Crystal & Case & Functional & Remark & Result \\
\hline
amorphous 2:1:2 indium-gallium-zinc oxide & O atom (bonded to 3 In and 1 Zn; 3.55 Å from the defect) at an O vacancy (charge 0; the missing O was bonded to 3 In and 1 Zn; nearest metals In at 1.7 Å, Zn at 1.8 Å, In at 2.1 Å, In at 2.6 Å and Zn at 3.5 Å) & LAK on r²SCAN geometries & such values missed their lab check; a learned potential made the glass & quadrupole coupling C_Q of ¹⁷O -1.75 MHz \\
amorphous Ga-Zn oxide (Ga:Zn = 1:5) & O atom (bonded to 1 Ga and 3 Zn; 2.51 Å from the defect) at interstitial H (charge -1; as H on metal; nearest metals Zn at 1.6 Å, Zn at 1.8 Å, Zn at 3.0 Å, Zn at 3.0 Å and Zn at 3.2 Å) & LAK on r²SCAN geometries & such values missed their lab check; a learned potential made the glass; usually not the lowest form at this charge; the sign means little, as η is near 1 & quadrupole coupling C_Q of ¹⁷O -1.82 MHz \\
amorphous indium zinc oxide with an atomic In:Zn ratio of 1:5 & O atom (bonded to 1 In and 2 Zn at 1.92 to 2.06 Å), defect-free, quenched sample 4 & r²SCAN with semicore states & such values missed their lab check; a learned potential made the glass & quadrupole coupling C_Q of ¹⁷O 4.98 MHz \\
amorphous gallium zinc oxide with an atomic Ga:Zn ratio of 2:1 & O atom (neighbours Ga at 1.84 Å (which has 4 O), Ga at 1.84 Å (4 O), Ga at 1.87 Å (4 O); 3.92 Å from the defect) at an O vacancy holding one H (charge +1; as H on metal; the missing O was bonded to 2 Ga and 1 Zn; nearest metals Ga at 1.8 Å, Zn at 2.1 Å, Ga at 2.7 Å, Ga at 3.6 Å and Ga at 3.6 Å) & HSE06 on r²SCAN geometries & such values missed their lab check; a learned potential made the glass & quadrupole coupling C_Q of ¹⁷O 5.95 MHz; field-gradient asymmetry η 0.24 \\
amorphous gallium zinc oxide with an atomic Ga:Zn ratio of 1:1 & O atom (bonded to 1 Ga and 3 Zn at 1.87 to 2.03 Å), defect-free, quenched sample 5 & r²SCAN with semicore states & such values missed their lab check; a learned potential made the glass & quadrupole coupling C_Q of ¹⁷O -1.18 MHz \\
amorphous 1:3:6 indium-gallium-zinc oxide & O atom (bonded to 4 Zn; 3.80 Å from the defect) at an O vacancy (charge 0; the missing O was bonded to 2 Ga and 1 Zn; nearest metals Ga at 1.5 Å, Ga at 1.6 Å, Zn at 2.4 Å, Ga at 3.3 Å and Zn at 3.5 Å) & r²SCAN & such values missed their lab check; a learned potential made the glass & quadrupole coupling C_Q of ¹⁷O 1.70 MHz; field-gradient asymmetry η 0.45 \\
amorphous indium gallium oxide with an atomic In:Ga ratio of 2:1 & O atom (neighbours Ga at 1.97 Å (which has 4 O), In at 2.17 Å (5 O), In at 2.22 Å (6 O), In at 2.24 Å (5 O); 2.65 Å from the defect) at an O vacancy (charge 0; the missing O was bonded to 4 In; nearest metals In at 1.8 Å, In at 1.9 Å, In at 2.4 Å, In at 2.5 Å and Ga at 3.5 Å) & r²SCAN & such values missed their lab check; a learned potential made the glass & quadrupole coupling C_Q of ¹⁷O 1.68 MHz; field-gradient asymmetry η 0.45 \\
amorphous indium zinc oxide with an atomic In:Zn ratio of 1:2 & O atom (bonded to 1 In and 3 Zn; 2.26 Å from the defect) at an O vacancy (charge +2; the missing O was bonded to 2 In and 2 Zn; nearest metals In at 2.4 Å, Zn at 2.5 Å, Zn at 2.7 Å, In at 2.8 Å and Zn at 2.9 Å) & HSE06 on r²SCAN geometries & such values missed their lab check; a learned potential made the glass; includes a lasting rearrangement of the glass & quadrupole coupling C_Q of ¹⁷O -1.99 MHz \\
amorphous InGaZnO4 generated with a cooling rate of 3 K/ps & O atom (bonded to 1 In, 1 Ga and 1 Zn; to 2 In and 1 Ga without the defect; 1.65 Å from the defect) at an O vacancy (charge +2; the missing O was bonded to 2 In and 2 Zn; nearest metals Zn at 2.1 Å, In at 2.2 Å, In at 2.3 Å, Zn at 2.5 Å and Ga at 2.7 Å) & HSE06 on r²SCAN geometries & such values missed their lab check; a learned potential made the glass; includes a lasting rearrangement of the glass & quadrupole coupling C_Q of ¹⁷O 5.92 MHz \\
amorphous Ga-Zn oxide (Ga:Zn = 5:1) & O atom (bonded to 3 Ga; 3.44 Å from the defect) at an O vacancy (charge 0; the missing O was bonded to 3 Ga; nearest metals Ga at 1.4 Å, Ga at 1.6 Å, Ga at 2.6 Å, Ga at 3.3 Å and Ga at 3.3 Å) & LAK on r²SCAN geometries & such values missed their lab check; a learned potential made the glass; includes a lasting rearrangement of the glass & quadrupole coupling C_Q of ¹⁷O 3.92 MHz \\
amorphous indium gallium oxide with an atomic In:Ga ratio of 1:2 & O atom (bonded to 1 In and 2 Ga at 1.82 to 2.14 Å), defect-free, quenched sample 7 & LAK on r²SCAN geometries & such values missed their lab check; a learned potential made the glass & quadrupole coupling C_Q of ¹⁷O 3.97 MHz \\
amorphous indium gallium oxide with an atomic In:Ga ratio of 3:1 & O atom (bonded to 2 In and 2 Ga; 3.26 Å from the defect) at an O vacancy (charge 0; the missing O was bonded to 2 In and 1 Ga; nearest metals In at 1.6 Å, Ga at 1.6 Å, In at 2.3 Å, In at 3.2 Å and Ga at 3.5 Å) & r²SCAN & such values missed their lab check; a learned potential made the glass & quadrupole coupling C_Q of ¹⁷O 2.83 MHz; field-gradient asymmetry η 0.78 \\